Calculated properties

1. ScCu4P2 (#136), neutral Sc-on-Cu antisite defect (ScCu), 28-atom simulation cell: LDA electronic DOS in a window of about ±0.4 eV centered on the Fermi energy 0.285 states/eV per atom
2. L12 Ni3Ge, Nb on the Ni site (NbNi), 1 in every 24 substituted: HSE06 electronic DOS in a window of about ±0.4 eV centered on the Fermi energy 0.402 states/eV per atom
3. In3Ga3AsSb5 (Cm), neutral In-on-Ga antisite (next to 4 Sb), 36-atom cell: HSE06 electronic DOS in a window of about ±0.4 eV centered on the Fermi energy 0.041 states/eV per atom
4. NaBa3IrO6 (R-3c): PBEsol electronic DOS in a window of about ±0.4 eV centered on the Fermi energy 0.420 states/eV per atom, spin polarization P close to the Fermi level -54.85 %, maximum site-projected spin moment 0.889 μ_B
5. tetrataenite (NiFe): r²SCAN+rVV10 electronic DOS in a window of about ±0.4 eV centered on the Fermi energy 0.617 states/eV per atom, spin polarization P close to the Fermi level -56.55 %, maximum site-projected spin moment 2.939 μ_B [experiment: Fe0.5Ni0.5 (alloy, Fm-3m): ordered moment 2.54 μB (single crystal, for Fe, 300 K, disordered, neutron scattering)]
6. Ti3VC2N2 (P4/mmm), W substituting for V, 1 in 4: r2SCAN electronic DOS in a window of about ±0.4 eV centered on the Fermi energy 0.419 states/eV per atom
7. La5Ag4Al (#123), Si on the Al site (SiAl), 1 in every 4 substituted: PBEsol electronic DOS in a window of about ±0.4 eV centered on the Fermi energy 0.968 states/eV per atom
8. TiNbAu (#129), neutral Nb-on-Ti antisite defect (NbTi), 24-atom simulation cell: r²SCAN+SOC electronic DOS in a window of about ±0.4 eV centered on the Fermi energy 0.849 states/eV per atom
9. BaFeAl3 (#221): HSE06 electronic DOS in a window of about ±0.4 eV centered on the Fermi energy 0.290 states/eV per atom
10. Co8Ge (I4/mmm): r²SCAN+rVV10 electronic DOS in a window of about ±0.4 eV centered on the Fermi energy 0.781 states/eV per atom, spin polarization P close to the Fermi level -64.12 %, maximum site-projected spin moment 1.864 μ_B
11. MgPd5Zn2 (#139), neutral Pd vacancy defect (VPd) (13-fold site), 32-atom simulation cell: GAM electronic DOS in a window of about ±0.4 eV centered on the Fermi energy 0.255 states/eV per atom
12. RhCo2Ni3Al6 (#38): BEEF-vdW electronic DOS in a window of about ±0.4 eV centered on the Fermi energy 0.501 states/eV per atom